Computed values

[DFT-PBEsol] intermetallic MnAg8 [I4/mmm, tetragonal]: E_form = 0.09 eV atom⁻¹
[DFT-r2SCAN] intermetallic Pt4Ni5 [C2/m, monoclinic]: net magnetization = 0.65 μB/atom
[MACE-MPA-0 (machine-learned potential)] intermetallic GaSn2Bi [I-42d, tetragonal]: lowest ω_opt(Γ) (< 0 if imaginary) = 26.94 cm⁻¹
[DFT-HSE06] Ta2NbRu3GeSi2 [Amm2, orthorhombic]: calculated E_gap = 0.00 eV
[DFT-HSE06] CaY2ZrO6 (calcium yttrium zirconium oxide) [R3, rhombohedral], Ba_Y defect (site 2 of 2), 1 out of 8 (remark: doubtful: it includes the strain energy of another functional's geometry): substitutional energy = 5.88 eV
[HISS] Cs2Pd3S4 [Fmmm], (110) surface, 8.1 Å film (remark: doubtful: it includes the strain energy of another functional's geometry): surface energy γ = 0.96 J m-2
[DFT-r2SCAN] SnSi5C2Ge4 [P3m1, trigonal], neutral v_Ge defect (site 2 of 4), calculated in a cell of 36 atoms: electronic density of states near the Fermi level (within about 0.4 eV) = 0.156 states/eV per atom
[DFT-r2SCAN] intermetallic AgCu6 [I4/mmm, tetragonal], Pt_Ag defect, 1 out of 5: substitutional energy = -0.74 eV
[DFT-HSE06] stannite-type Cu2CdSnTe4, W_Cd defect, 1 out of 4: total spin moment ms of the cell = 1.999 μ_B, maximum local spin moment = 1.318 μ_B
[BEEF-vdW] Sc5SiS5 [C2/m], (100) surface, 5.5 Å film (remark: doubtful: it includes the strain energy of another functional's geometry): surface energy γ = 1.51 J m-2
[DFT-r2SCAN] intermetallic HfZrCu6 [Pmm2, orthorhombic], Au_Cu defect (site 3 of 4), 1 out of 24: substitutional energy = -0.55 eV
[DFT-r2SCAN] Mn2Ga3 [P4/m], (110) surface, 8.5 Å film: net magnetization = 1.44 μB/atom
[vdW-DF-cx] Hg2Zn3S4Se(0 1 0) [Cm, monoclinic], slab thickness = 3.9 Å: calculated lowest direct bandgap = 2.393 eV
[DFT-HSE06] clausthalite (PbSe): median energy of optical excitations = 3.208 eV
[DFT-r2SCAN] intermetallic Zr6CuBi2 [P-62m, hexagonal], Pb_Bi defect, 25% Pb substitution: electronic density of states near the Fermi level (within about 0.4 eV) = 0.799 states/eV per atom
[DFT-HSE06] intermetallic AuCuSn2(11-20) [R-3, rhombohedral], slab thickness = 3.7 Å: electronic density of states near the Fermi level (within about 0.2 eV) = 0.486 states/eV per atom
[r2SCAN+SOC] intermetallic La2CuAl3 [P6_3/mmc, hexagonal], neutral v_Cu defect, calculated in a cell of 36 atoms: electronic density of states near the Fermi level (within about 0.4 eV) = 0.534 states/eV per atom
[DFT-PBEsol] intermetallic LaPtGa2Al(1 0 0) [Imm2, orthorhombic], slab thickness = 8.5 Å (remark: doubtful): electronic density of states near the Fermi level (within about 0.2 eV) = 0.614 states/eV per atom
[DFT-PBEsol] Ruddlesden-Popper Ba2ZrO4 [I4/mmm, tetragonal], H_O defect (next to 2 Zr), 1 out of 20: calculated largest energy gap near the Fermi level = 3.134 eV, calculated gap between the highest occupied and lowest unoccupied levels = 0.000 eV
[DFT-HSE06] intermetallic Fe4Pt2Pd3(0 0 1) [C2/m, monoclinic], slab thickness = 15.3 Å: calculated E_gap = 0.00 eV
[DFT-HSE06] intermetallic Ti2IrRh(0 0 1) [Cmcm, orthorhombic], slab thickness = 4.3 Å (remark: doubtful: it includes the strain energy of another functional's geometry): surface energy γ = 2.27 J m-2
[SevenNet-l3i5 (machine-learned potential)] Cs3KAg4F12 (cesium potassium silver fluoride) [P422, tetragonal]: E_form = -1.91 eV atom⁻¹
[HSEsol+SOC] NbRh2Al3 [P4/mmm], (110) surface, 4.2 Å film (remark: doubtful: it includes the strain energy of another functional's geometry): surface energy γ = 2.14 J m-2
[DFT-PBEsol] intermetallic CaIn2Ga2 [I4/mmm, tetragonal]: lowest ω_opt(Γ) (< 0 if imaginary) = 21.86 cm⁻¹
[MACE-MPA-0 (machine-learned potential)] Ta5Nb2MoC8 (tantalum niobium molybdenum carbide) [C2/m, monoclinic], W_Nb defect, 1 out of 4: substitutional energy = 1.44 eV
[vdW-DF-cx] intermetallic Ti3IrCo2(10-10) [P-3m1, trigonal], slab thickness = 3.7 Å: calculated E_gap = 0.00 eV
[N12-SX] AgInTe2 (silver indium telluride) [Pna2_1, orthorhombic], (0 1 0) surface, slab thickness = 9.1 Å: calculated lowest direct bandgap = 1.919 eV [measured: bulk AgInTe2 (I-42d): smallest direct gap 1.12 eV (300 K, absorption)]
[DFT-PBEsol] intermetallic PdIn [Pm-3m, cubic], Mo_Pd defect, 1 out of 16: substitutional energy = 2.01 eV
[DFT-r2SCAN] intermetallic SrAgIn(10-10) [P-62m, hexagonal], slab thickness = 20.2 Å: work function φ = 2.57 eV
[AM05] Nb2CSi [P6_3/mmc, hexagonal], Hf_Nb defect, 1 out of 16: electronic density of states near the Fermi level (within about 0.4 eV) = 0.382 states/eV per atom
[MACE-MPA-0 (machine-learned potential)] Cu2CdGeSe2Te2 [Fmm2, orthorhombic], As_Te defect, 1 out of 8: substitutional energy = 0.54 eV
[DFT-r2SCAN] Sc2ZrN2 (scandium zirconium nitride) [R-3m, rhombohedral], Hf_Sc defect, 1 out of 14: substitutional energy = 0.43 eV